Relaxed structures from a DFT study of Al(CH3)2Cl adsorbed on Al-terminated θ-CuAl2(001) precovered with 1.1 iPr-amd per nm²

They can include metastable forms and reference structures, such as a clean host or a free molecule. Learned potentials proposed many of the starting structures, and made any amorphous part.

A slab (Al81C18ClCu30H40N4), relaxed in rev-vdW-DF2 with the first 60 atoms held:
174
Lattice="13.5152 0 0 0 13.5152 0 0 0 27.5" pbc="T T F"
Al 2.275 0.068 6
Al 5.474 0.428 6
Al 13.447 2.275 6
Al 3.131 2.635 6
Al 7.681 2.771 6
Al 10.88 3.131 6
Al 5.338 4.978 6
Al 8.537 5.338 6
Al 13.087 5.474 6
Al 2.771 5.834 6
Al 10.744 7.681 6
Al 0.428 8.041 6
Al 4.978 8.177 6
Al 8.177 8.537 6
Al 2.635 10.384 6
Al 5.834 10.744 6
Al 10.384 10.88 6
Al 0.068 11.24 6
Al 8.041 13.087 6
Al 11.24 13.447 6
Cu 0 0 7.218
Cu 9.461 1.352 7.218
Cu 5.406 2.703 7.218
Cu 1.352 4.055 7.218
Cu 10.812 5.406 7.218
Cu 6.758 6.758 7.218
Cu 2.703 8.109 7.218
Cu 12.164 9.461 7.218
Cu 8.109 10.812 7.218
Cu 4.055 12.164 7.218
Al 3.987 0.924 8.435
Al 7.186 1.284 8.435
Al 11.736 1.419 8.435
Al 1.419 1.779 8.435
Al 9.393 3.627 8.435
Al 12.591 3.987 8.435
Al 3.627 4.122 8.435
Al 6.826 4.482 8.435
Al 1.284 6.33 8.435
Al 4.482 6.69 8.435
Al 9.033 6.826 8.435
Al 12.232 7.186 8.435
Al 6.69 9.033 8.435
Al 9.889 9.393 8.435
Al 0.924 9.529 8.435
Al 4.122 9.889 8.435
Al 12.096 11.736 8.435
Al 1.779 12.096 8.435
Al 6.33 12.232 8.435
Al 9.529 12.591 8.435
Cu 0 0 9.653
Cu 9.461 1.352 9.653
Cu 5.406 2.703 9.653
Cu 1.352 4.055 9.653
Cu 10.812 5.406 9.653
Cu 6.758 6.758 9.653
Cu 2.703 8.109 9.653
Cu 12.164 9.461 9.653
Cu 8.109 10.812 9.653
Cu 4.055 12.164 9.653
Al 2.246 0.073 10.835
Al 5.451 0.427 10.822
Al 13.426 2.275 10.822
Al 3.103 2.6 10.752
Al 7.664 2.801 10.791
Al 10.861 3.143 10.836
Al 8.507 5.316 10.764
Al 13.104 5.532 10.776
Al 2.793 5.836 10.797
Al 8.217 8.521 10.807
Al 2.607 10.404 10.774
Al 5.813 10.711 10.783
Al 10.416 10.932 10.773
Al 0.088 11.252 10.789
Al 8.001 13.101 10.801
Al 11.239 13.458 10.809
Al 5.328 4.995 10.855
Al 10.781 7.683 10.868
Al 0.451 8.061 10.888
Al 4.962 8.148 10.865
Cu 13.508 0.039 12.12
Cu 9.414 1.392 12.133
Cu 5.418 2.741 12.116
Cu 1.317 4.001 12.112
Cu 10.784 5.44 12.136
Cu 6.725 6.759 12.138
Cu 8.117 10.839 12.107
Cu 3.969 12.213 12.15
Cu 2.728 8.108 12.185
Cu 12.213 9.448 12.154
Al 3.807 1.066 12.968
Al 7.122 1.185 13.029
Al 9.08 3.75 13.012
Al 12.525 3.964 12.993
Al 3.594 4.209 12.968
Al 6.646 9.086 13.046
Al 9.893 9.396 12.992
Al 1.053 9.889 13.034
Al 4.171 9.935 13.027
Al 9.612 12.6 13.048
Al 11.692 1.472 13.066
Al 1.239 6.312 13.062
Al 8.989 6.847 13.059
Al 12.107 11.751 13.094
Al 6.285 12.218 13.089
Al 12.269 7.163 13.256
Al 1.247 1.83 13.376
Al 6.55 4.627 13.429
Al 4.523 6.718 13.366
Al 1.776 12.508 13.485
H 6.607 2.712 15.014
H 0.098 3.488 15.091
H 3.699 8.37 15.188
N 1.004 1.676 15.313
N 5.957 4.625 15.295
N 4.765 6.632 15.314
H 2.83 11.214 15.313
N 1.854 13.014 15.38
Al 9.667 8.219 15.505
Cl 11.821 7.369 15.658
H 4.513 12.854 15.84
H 4.284 2.561 15.9
C 6.33 3.315 15.906
H 2.273 4.03 15.919
H 10.541 10.696 15.858
C 1.397 0.599 16.009
C 0.432 2.888 15.962
C 5.282 5.574 15.965
C 4.054 7.732 16.021
H 2.22 6.578 16.126
H 8.783 10.59 16.103
C 2.574 11.937 16.117
H 8.441 3.748 16.173
H 8.713 5.9 16.233
H 5.734 9.098 16.174
H 11.999 1.967 16.261
H 7.448 7.143 16.283
C 9.737 10.059 16.256
C 5.185 2.513 16.533
C 8.512 6.95 16.485
H 5.496 1.459 16.588
C 1.472 3.787 16.636
H 0.78 10.811 16.596
C 2.765 7.31 16.74
C 3.93 12.403 16.659
C 12.665 2.677 16.776
C 7.606 3.33 16.754
H 12.133 3.639 16.847
C 4.983 8.638 16.836
H 0.989 4.729 16.938
H 2.108 8.184 16.856
H 7.867 2.293 17.02
H 4.502 11.546 17.042
C 1.717 11.116 17.088
H 4.394 9.444 17.295
H 9.896 9.953 17.345
C 5.055 5.408 17.449
H 2.264 10.203 17.361
C 1.28 0.607 17.517
H 1.939 3.346 17.53
H 3.858 13.143 17.468
H 4.921 2.831 17.551
H 4.098 4.896 17.626
H 8.687 7.081 17.568
H 5.521 8.123 17.643
H 7.518 3.907 17.685
H 2.926 6.88 17.738
H 0.329 0.133 17.806
H 12.837 2.317 17.798
H 1.288 1.618 17.922
H 5.851 4.819 17.908
H 2.086 0.05 17.995
H 5.012 6.37 17.962
H 1.466 11.633 18.021

A slab (Al81C18ClCu30H40N4), relaxed in rev-vdW-DF2 with the first 60 atoms held:
174
Lattice="13.5152 0 0 0 13.5152 0 0 0 27.5" pbc="T T F"
Al 2.275 0.068 6
Al 5.474 0.428 6
Al 13.447 2.275 6
Al 3.131 2.635 6
Al 7.681 2.771 6
Al 10.88 3.131 6
Al 5.338 4.978 6
Al 8.537 5.338 6
Al 13.087 5.474 6
Al 2.771 5.834 6
Al 10.744 7.681 6
Al 0.428 8.041 6
Al 4.978 8.177 6
Al 8.177 8.537 6
Al 2.635 10.384 6
Al 5.834 10.744 6
Al 10.384 10.88 6
Al 0.068 11.24 6
Al 8.041 13.087 6
Al 11.24 13.447 6
Cu 0 0 7.218
Cu 9.461 1.352 7.218
Cu 5.406 2.703 7.218
Cu 1.352 4.055 7.218
Cu 10.812 5.406 7.218
Cu 6.758 6.758 7.218
Cu 2.703 8.109 7.218
Cu 12.164 9.461 7.218
Cu 8.109 10.812 7.218
Cu 4.055 12.164 7.218
Al 3.987 0.924 8.435
Al 7.186 1.284 8.435
Al 11.736 1.419 8.435
Al 1.419 1.779 8.435
Al 9.393 3.627 8.435
Al 12.591 3.987 8.435
Al 3.627 4.122 8.435
Al 6.826 4.482 8.435
Al 1.284 6.33 8.435
Al 4.482 6.69 8.435
Al 9.033 6.826 8.435
Al 12.232 7.186 8.435
Al 6.69 9.033 8.435
Al 9.889 9.393 8.435
Al 0.924 9.529 8.435
Al 4.122 9.889 8.435
Al 12.096 11.736 8.435
Al 1.779 12.096 8.435
Al 6.33 12.232 8.435
Al 9.529 12.591 8.435
Cu 0 0 9.653
Cu 9.461 1.352 9.653
Cu 5.406 2.703 9.653
Cu 1.352 4.055 9.653
Cu 10.812 5.406 9.653
Cu 6.758 6.758 9.653
Cu 2.703 8.109 9.653
Cu 12.164 9.461 9.653
Cu 8.109 10.812 9.653
Cu 4.055 12.164 9.653
Al 2.247 0.072 10.835
Al 5.453 0.427 10.82
Al 13.427 2.274 10.823
Al 3.102 2.599 10.751
Al 7.665 2.801 10.79
Al 10.862 3.143 10.837
Al 8.507 5.316 10.764
Al 13.104 5.532 10.775
Al 2.793 5.836 10.797
Al 8.217 8.52 10.808
Al 2.607 10.404 10.774
Al 5.813 10.71 10.782
Al 10.416 10.931 10.773
Al 0.087 11.251 10.789
Al 8.003 13.101 10.8
Al 11.239 13.458 10.809
Al 5.329 4.995 10.854
Al 10.781 7.683 10.868
Al 0.45 8.06 10.888
Al 4.962 8.147 10.865
Cu 13.51 0.036 12.122
Cu 9.415 1.392 12.134
Cu 5.418 2.74 12.115
Cu 1.318 3.999 12.114
Cu 10.784 5.439 12.136
Cu 6.724 6.758 12.139
Cu 8.118 10.838 12.107
Cu 3.972 12.212 12.148
Cu 2.727 8.108 12.185
Cu 12.213 9.447 12.154
Al 3.806 1.066 12.964
Al 7.124 1.186 13.029
Al 9.078 3.75 13.013
Al 12.527 3.965 12.994
Al 3.595 4.21 12.966
Al 6.646 9.085 13.047
Al 9.893 9.395 12.993
Al 1.052 9.889 13.035
Al 4.172 9.934 13.026
Al 9.613 12.599 13.048
Al 11.693 1.472 13.066
Al 1.238 6.311 13.061
Al 8.989 6.845 13.06
Al 12.107 11.749 13.095
Al 6.288 12.22 13.085
Al 12.268 7.162 13.256
Al 1.246 1.827 13.38
Al 6.547 4.628 13.431
Al 4.523 6.72 13.367
Al 1.782 12.505 13.485
H 6.59 2.706 15.011
H 0.029 3.434 15.105
H 3.708 8.379 15.196
N 1.017 1.666 15.319
N 5.946 4.62 15.295
N 4.76 6.631 15.315
H 2.826 11.194 15.303
N 1.888 13.012 15.381
Al 9.665 8.212 15.505
Cl 11.821 7.367 15.657
H 4.55 12.837 15.764
H 4.26 2.572 15.901
C 6.312 3.308 15.904
H 2.212 4.06 15.893
H 10.543 10.686 15.861
C 1.443 0.599 16.013
C 0.41 2.857 15.972
C 5.27 5.569 15.965
C 4.053 7.73 16.026
H 2.207 6.594 16.105
H 8.783 10.586 16.1
C 2.615 11.931 16.106
H 8.424 3.735 16.174
H 8.737 5.888 16.249
H 5.731 9.095 16.194
H 12.024 1.859 16.31
H 7.45 7.11 16.271
C 9.735 10.052 16.256
C 5.164 2.509 16.528
C 8.515 6.937 16.486
H 5.467 1.451 16.567
C 1.42 3.81 16.618
C 3.998 12.372 16.597
C 2.756 7.312 16.733
H 0.802 10.881 16.684
C 12.672 2.593 16.814
C 7.587 3.319 16.754
H 12.104 3.533 16.904
H 0.904 4.743 16.892
H 2.105 8.19 16.855
C 4.987 8.621 16.854
H 4.576 11.5 16.933
H 7.844 2.282 17.021
C 1.779 11.141 17.12
H 4.401 9.417 17.336
H 9.889 9.945 17.345
C 5.032 5.394 17.447
H 2.3 10.204 17.357
H 3.969 13.092 17.427
C 1.392 0.628 17.524
H 1.901 3.413 17.524
H 4.91 2.816 17.551
H 4.076 4.875 17.611
H 8.675 7.083 17.57
H 5.533 8.09 17.643
H 7.499 3.898 17.684
H 2.905 6.867 17.725
H 12.881 2.234 17.829
H 0.475 0.127 17.868
H 1.388 1.645 17.912
H 5.827 4.807 17.909
H 2.24 0.105 17.968
H 4.977 6.352 17.964
H 1.609 11.663 18.069

A slab (Al81C18ClCu30H40N4), relaxed in rev-vdW-DF2 with the first 60 atoms held:
174
Lattice="13.5152 0 0 0 13.5152 0 0 0 27.5" pbc="T T F"
Al 2.275 0.068 6
Al 5.474 0.428 6
Al 13.447 2.275 6
Al 3.131 2.635 6
Al 7.681 2.771 6
Al 10.88 3.131 6
Al 5.338 4.978 6
Al 8.537 5.338 6
Al 13.087 5.474 6
Al 2.771 5.834 6
Al 10.744 7.681 6
Al 0.428 8.041 6
Al 4.978 8.177 6
Al 8.177 8.537 6
Al 2.635 10.384 6
Al 5.834 10.744 6
Al 10.384 10.88 6
Al 0.068 11.24 6
Al 8.041 13.087 6
Al 11.24 13.447 6
Cu 0 0 7.218
Cu 9.461 1.352 7.218
Cu 5.406 2.703 7.218
Cu 1.352 4.055 7.218
Cu 10.812 5.406 7.218
Cu 6.758 6.758 7.218
Cu 2.703 8.109 7.218
Cu 12.164 9.461 7.218
Cu 8.109 10.812 7.218
Cu 4.055 12.164 7.218
Al 3.987 0.924 8.435
Al 7.186 1.284 8.435
Al 11.736 1.419 8.435
Al 1.419 1.779 8.435
Al 9.393 3.627 8.435
Al 12.591 3.987 8.435
Al 3.627 4.122 8.435
Al 6.826 4.482 8.435
Al 1.284 6.33 8.435
Al 4.482 6.69 8.435
Al 9.033 6.826 8.435
Al 12.232 7.186 8.435
Al 6.69 9.033 8.435
Al 9.889 9.393 8.435
Al 0.924 9.529 8.435
Al 4.122 9.889 8.435
Al 12.096 11.736 8.435
Al 1.779 12.096 8.435
Al 6.33 12.232 8.435
Al 9.529 12.591 8.435
Cu 0 0 9.653
Cu 9.461 1.352 9.653
Cu 5.406 2.703 9.653
Cu 1.352 4.055 9.653
Cu 10.812 5.406 9.653
Cu 6.758 6.758 9.653
Cu 2.703 8.109 9.653
Cu 12.164 9.461 9.653
Cu 8.109 10.812 9.653
Cu 4.055 12.164 9.653
Al 8.516 5.276 10.748
Al 10.386 10.937 10.738
Al 2.248 0.057 10.838
Al 5.512 0.416 10.797
Al 3.108 2.583 10.778
Al 7.669 2.741 10.843
Al 10.921 3.102 10.776
Al 5.313 4.994 10.807
Al 13.122 5.51 10.799
Al 2.78 5.832 10.813
Al 10.721 7.713 10.795
Al 4.995 8.225 10.797
Al 2.623 10.407 10.778
Al 5.845 10.756 10.82
Al 0.075 11.268 10.817
Al 11.218 13.449 10.774
Al 13.47 2.248 10.855
Al 0.448 8.078 10.856
Al 8.154 8.573 10.865
Al 8.046 13.088 10.858
Cu 9.408 1.354 12.115
Cu 5.435 2.7 12.135
Cu 10.848 5.419 12.089
Cu 6.758 6.815 12.134
Cu 2.702 8.152 12.135
Cu 12.208 9.521 12.138
Cu 3.998 12.165 12.138
Cu 13.487 13.505 12.139
Cu 1.347 3.983 12.161
Cu 8.136 10.857 12.19
Al 3.858 0.998 12.962
Al 9.401 3.654 13.049
Al 12.525 3.88 13
Al 6.921 4.511 13.012
Al 9.077 6.839 12.956
Al 12.346 7.188 13.04
Al 9.94 9.393 13.012
Al 1.049 9.88 13.002
Al 4.276 9.861 13.032
Al 11.72 11.861 12.994
Al 6.306 12.349 13.026
Al 11.664 1.393 13.093
Al 3.639 4.17 13.052
Al 1.304 6.316 13.107
Al 4.467 6.676 13.083
Al 7.193 1.376 13.327
Al 6.763 9.05 13.32
Al 1.294 1.75 13.386
Al 1.815 12.455 13.455
Al 9.188 12.842 13.535
H 5.809 2.824 15
H 0.415 3.462 15.124
H 2.452 10.904 15.243
N 7.365 1.527 15.253
N 1.13 1.564 15.33
Al 9.578 7.961 15.431
N 1.843 12.849 15.371
N 8.924 13.301 15.434
H 9.844 11.484 15.578
H 8.737 5.475 15.686
Cl 7.43 8.84 15.694
H 4.803 0.779 15.774
C 6.293 2.359 15.878
H 11.3 9.962 15.888
H 11.646 13.061 15.902
C 1.456 0.452 16.013
C 8.222 0.793 15.983
C 0.696 2.829 15.989
H 2.685 3.704 15.973
H 4.415 12.069 16.001
H 10.466 5.63 16.068
C 2.295 11.613 16.082
C 9.483 6.12 16.169
H 11.934 8.346 16.22
H 12.167 2.155 16.288
C 11.036 8.984 16.313
C 9.643 12.309 16.289
H 7.633 4 16.43
H 0.269 10.896 16.398
C 5.213 1.482 16.516
C 1.828 3.616 16.66
H 5.911 4.305 16.714
C 3.677 11.716 16.737
C 12.928 2.743 16.824
C 6.699 3.538 16.773
C 11.028 12.764 16.766
H 4.387 2.113 16.88
H 1.475 4.635 16.884
C 1.228 10.921 16.937
H 12.526 3.76 16.959
H 7.762 11.485 17.005
H 1.537 9.879 17.113
H 3.99 10.713 17.067
H 9.235 6.185 17.244
H 11.532 11.927 17.273
H 5.591 0.893 17.366
C 8.441 1.188 17.427
H 8.762 2.238 17.447
H 10.835 9.106 17.392
C 8.776 11.674 17.386
H 10.994 0.098 17.462
C 1.352 0.442 17.521
H 2.187 3.175 17.601
H 3.718 12.383 17.61
H 9.209 10.704 17.665
H 0.346 0.103 17.814
H 13.073 2.309 17.821
H 6.811 3.264 17.831
H 9.211 0.597 17.913
H 1.508 1.434 17.945
H 1.067 11.388 17.917
H 7.522 1.11 18.022
H 2.077 13.278 17.971
H 8.701 12.274 18.302

A slab (Al81C18ClCu30H40N4), relaxed in rev-vdW-DF2 with the first 60 atoms held:
174
Lattice="13.5152 0 0 0 13.5152 0 0 0 27.5" pbc="T T F"
Al 2.275 0.068 6
Al 5.474 0.428 6
Al 13.447 2.275 6
Al 3.131 2.635 6
Al 7.681 2.771 6
Al 10.88 3.131 6
Al 5.338 4.978 6
Al 8.537 5.338 6
Al 13.087 5.474 6
Al 2.771 5.834 6
Al 10.744 7.681 6
Al 0.428 8.041 6
Al 4.978 8.177 6
Al 8.177 8.537 6
Al 2.635 10.384 6
Al 5.834 10.744 6
Al 10.384 10.88 6
Al 0.068 11.24 6
Al 8.041 13.087 6
Al 11.24 13.447 6
Cu 0 0 7.218
Cu 9.461 1.352 7.218
Cu 5.406 2.703 7.218
Cu 1.352 4.055 7.218
Cu 10.812 5.406 7.218
Cu 6.758 6.758 7.218
Cu 2.703 8.109 7.218
Cu 12.164 9.461 7.218
Cu 8.109 10.812 7.218
Cu 4.055 12.164 7.218
Al 3.987 0.924 8.435
Al 7.186 1.284 8.435
Al 11.736 1.419 8.435
Al 1.419 1.779 8.435
Al 9.393 3.627 8.435
Al 12.591 3.987 8.435
Al 3.627 4.122 8.435
Al 6.826 4.482 8.435
Al 1.284 6.33 8.435
Al 4.482 6.69 8.435
Al 9.033 6.826 8.435
Al 12.232 7.186 8.435
Al 6.69 9.033 8.435
Al 9.889 9.393 8.435
Al 0.924 9.529 8.435
Al 4.122 9.889 8.435
Al 12.096 11.736 8.435
Al 1.779 12.096 8.435
Al 6.33 12.232 8.435
Al 9.529 12.591 8.435
Cu 0 0 9.653
Cu 9.461 1.352 9.653
Cu 5.406 2.703 9.653
Cu 1.352 4.055 9.653
Cu 10.812 5.406 9.653
Cu 6.758 6.758 9.653
Cu 2.703 8.109 9.653
Cu 12.164 9.461 9.653
Cu 8.109 10.812 9.653
Cu 4.055 12.164 9.653
Al 0.13 11.21 10.726
Al 2.284 0.115 10.795
Al 5.495 0.417 10.823
Al 13.418 2.281 10.781
Al 7.694 2.828 10.78
Al 10.89 3.115 10.783
Al 5.325 5.013 10.81
Al 2.778 5.846 10.792
Al 10.723 7.692 10.785
Al 0.418 8.002 10.799
Al 4.971 8.156 10.849
Al 8.192 8.548 10.783
Al 5.804 10.688 10.762
Al 8.059 13.081 10.83
Al 3.128 2.668 10.871
Al 8.554 5.378 10.873
Al 13.078 5.454 10.878
Al 2.67 10.364 10.865
Al 10.373 10.9 10.874
Al 11.209 13.435 10.878
Cu 13.463 0.054 12.117
Cu 9.424 1.325 12.078
Cu 5.378 2.747 12.149
Cu 2.718 8.131 12.135
Cu 12.101 9.439 12.111
Cu 8.11 10.854 12.074
Cu 1.331 4.061 12.162
Cu 10.814 5.415 12.162
Cu 6.757 6.77 12.162
Cu 4.033 12.117 12.17
Al 12.141 11.713 12.946
Al 7.147 1.26 13.041
Al 12.476 3.658 13.041
Al 3.702 4.47 13.028
Al 9.134 7.166 13.037
Al 6.607 9.119 12.966
Al 1.681 12.039 12.984
Al 3.9 0.94 13.068
Al 1.42 1.777 13.108
Al 9.431 3.581 13.099
Al 6.952 4.455 13.051
Al 1.274 6.36 13.116
Al 12.284 7.18 13.099
Al 0.873 9.535 13.054
Al 6.325 12.245 13.053
Al 11.523 1.138 13.397
Al 4.537 7.042 13.447
Al 9.914 9.722 13.387
Al 4.053 9.889 13.38
Al 9.186 12.692 13.568
N 9.971 11.144 14.795
C 11.2 12.026 14.761
N 10.709 13.459 14.793
H 5.612 5.683 15.197
H 2.784 11.412 15.156
N 4.714 7.512 15.347
N 3.845 9.68 15.326
H 7.493 10.033 15.517
H 9.185 2.184 15.581
H 5.393 2.456 15.608
H 7.388 7.268 15.716
H 12.629 10.665 15.652
H 13.138 12.364 15.657
C 12.272 11.697 15.795
H 5.009 12.103 15.826
H 7.515 11.764 15.924
H 8.321 0.687 15.999
H 11.745 2.316 15.99
C 5.43 6.399 16.027
C 4.299 8.613 16.001
H 9.608 8.607 15.997
C 3.239 10.859 16.002
C 10.497 0.535 16.166
C 7.924 10.78 16.206
C 9.45 10.775 16.16
C 9.189 1.314 16.259
H 5.634 0.947 16.495
H 12.635 0.873 16.525
C 6.836 6.758 16.521
H 1.399 9.803 16.483
C 11.677 1.405 16.607
C 5.492 2.033 16.623
H 3.627 5.316 16.564
C 9.989 9.421 16.636
H 11.086 9.382 16.609
C 4.254 11.846 16.587
H 7.384 5.834 16.765
H 11.94 11.793 16.845
Cl 1.994 1.992 16.876
C 2.057 10.565 16.931
H 9.793 11.538 16.874
H 3.723 12.771 16.86
H 10.424 13.217 16.88
C 4.591 5.591 17.024
H 6.411 2.439 17.074
H 1.47 11.487 17.054
H 7.575 10.542 17.224
H 9.046 1.689 17.285
H 5.157 4.675 17.26
H 6.856 7.403 17.412
C 4.328 8.637 17.514
H 4.781 11.476 17.479
H 11.55 1.718 17.655
Al 3.917 2.425 17.703
H 9.663 9.222 17.669
H 5.168 8.065 17.908
H 3.403 8.191 17.91
H 4.405 9.654 17.899
H 2.35 10.229 17.934
H 4.392 6.102 17.974
C 3.894 3.033 19.558
H 3.17 3.85 19.699
H 4.88 3.385 19.896
H 3.581 2.217 20.229

A slab (Al81C18ClCu30H40N4), relaxed in rev-vdW-DF2 with the first 60 atoms held:
174
Lattice="13.5152 0 0 0 13.5152 0 0 0 30" pbc="T T F"
Al 2.275 0.068 6
Al 5.474 0.428 6
Al 13.447 2.275 6
Al 3.131 2.635 6
Al 7.681 2.771 6
Al 10.88 3.131 6
Al 5.338 4.978 6
Al 8.537 5.338 6
Al 13.087 5.474 6
Al 2.771 5.834 6
Al 10.744 7.681 6
Al 0.428 8.041 6
Al 4.978 8.177 6
Al 8.177 8.537 6
Al 2.635 10.384 6
Al 5.834 10.744 6
Al 10.384 10.88 6
Al 0.068 11.24 6
Al 8.041 13.087 6
Al 11.24 13.447 6
Cu 0 0 7.218
Cu 9.461 1.352 7.218
Cu 5.406 2.703 7.218
Cu 1.352 4.055 7.218
Cu 10.812 5.406 7.218
Cu 6.758 6.758 7.218
Cu 2.703 8.109 7.218
Cu 12.164 9.461 7.218
Cu 8.109 10.812 7.218
Cu 4.055 12.164 7.218
Al 3.987 0.924 8.435
Al 7.186 1.284 8.435
Al 11.736 1.419 8.435
Al 1.419 1.779 8.435
Al 9.393 3.627 8.435
Al 12.591 3.987 8.435
Al 3.627 4.122 8.435
Al 6.826 4.482 8.435
Al 1.284 6.33 8.435
Al 4.482 6.69 8.435
Al 9.033 6.826 8.435
Al 12.232 7.186 8.435
Al 6.69 9.033 8.435
Al 9.889 9.393 8.435
Al 0.924 9.529 8.435
Al 4.122 9.889 8.435
Al 12.096 11.736 8.435
Al 1.779 12.096 8.435
Al 6.33 12.232 8.435
Al 9.529 12.591 8.435
Cu 0 0 9.653
Cu 9.461 1.352 9.653
Cu 5.406 2.703 9.653
Cu 1.352 4.055 9.653
Cu 10.812 5.406 9.653
Cu 6.758 6.758 9.653
Cu 2.703 8.109 9.653
Cu 12.164 9.461 9.653
Cu 8.109 10.812 9.653
Cu 4.055 12.164 9.653
Al 2.25 0.065 10.849
Al 5.506 0.425 10.779
Al 3.112 2.586 10.778
Al 7.682 2.752 10.84
Al 10.922 3.104 10.773
Al 5.307 4.982 10.806
Al 8.531 5.307 10.784
Al 13.114 5.514 10.804
Al 2.771 5.822 10.823
Al 10.733 7.705 10.808
Al 4.98 8.208 10.813
Al 8.189 8.547 10.81
Al 2.592 10.414 10.765
Al 5.835 10.751 10.815
Al 10.38 10.921 10.782
Al 0.055 11.271 10.827
Al 8.042 13.1 10.841
Al 11.22 13.44 10.776
Al 13.471 2.25 10.859
Al 0.432 8.08 10.867
Cu 13.504 0 12.141
Cu 9.421 1.355 12.111
Cu 5.465 2.687 12.143
Cu 10.83 5.439 12.104
Cu 6.744 6.783 12.122
Cu 2.683 8.135 12.139
Cu 3.995 12.173 12.127
Cu 1.342 3.988 12.167
Cu 12.177 9.526 12.157
Cu 8.133 10.874 12.151
Al 3.89 0.999 12.983
Al 12.512 3.878 12.993
Al 6.941 4.499 13.002
Al 1.029 9.868 13.018
Al 4.174 9.889 13.043
Al 11.771 11.869 13.021
Al 6.31 12.395 12.979
Al 11.667 1.377 13.102
Al 9.428 3.65 13.06
Al 3.637 4.102 13.079
Al 1.246 6.322 13.095
Al 4.438 6.618 13.07
Al 9.039 6.863 13.068
Al 12.291 7.21 13.08
Al 6.667 9.078 13.084
Al 9.877 9.352 13.05
Al 7.245 1.386 13.369
Al 1.326 1.757 13.386
Al 1.818 12.434 13.444
Al 9.233 12.806 13.457
H 6.429 3.137 15.121
H 0.223 3.361 15.147
H 2.813 11.025 15.198
H 9.598 11.101 15.188
N 7.464 1.392 15.319
N 1.12 1.54 15.33
N 1.956 12.872 15.348
N 8.734 12.945 15.357
H 4.617 12.532 15.805
C 8.028 0.379 15.999
C 1.522 0.45 16.003
C 6.771 2.532 15.984
C 0.567 2.748 16.003
H 2.457 3.817 15.983
H 7.283 10.756 16.033
C 2.616 11.725 16.036
C 9.238 11.72 16.037
H 4.845 1.523 16.109
H 8.6 3.689 16.162
H 12.124 1.852 16.294
H 11.237 12.506 16.307
H 0.729 10.771 16.539
C 4.01 12.047 16.587
C 5.471 2.188 16.725
C 1.625 3.628 16.68
C 8.165 10.837 16.689
C 12.815 2.52 16.834
C 7.704 3.468 16.761
H 8.58 9.827 16.832
H 4.905 3.119 16.89
H 7.184 4.421 16.95
H 1.176 4.601 16.938
H 4.511 11.106 16.867
C 10.492 11.942 16.891
H 12.302 3.485 16.97
C 1.726 10.912 16.984
H 2.173 9.915 17.122
H 6.368 8.247 17.245
H 10.931 10.967 17.154
C 7.784 0.257 17.486
C 1.454 0.426 17.514
H 4.002 12.701 17.472
H 2.045 3.199 17.602
H 5.627 1.717 17.705
H 8.029 3.074 17.735
H 7.838 11.225 17.669
H 6.823 13.263 17.657
H 13.002 2.101 17.83
H 10.306 12.486 17.827
H 0.52 13.449 17.829
H 1.471 1.427 17.942
H 2.284 13.376 17.944
H 7.726 1.236 17.964
H 1.604 11.362 17.978
H 8.566 13.2 17.987
H 4.851 8.649 18.075
C 5.892 8.328 18.236
H 5.872 7.312 18.66
Al 6.882 9.553 19.387
H 5.496 11.724 19.45
Cl 8.812 8.929 20.044
C 6.206 11.229 20.132
H 7.008 11.939 20.379
H 5.659 11.025 21.068
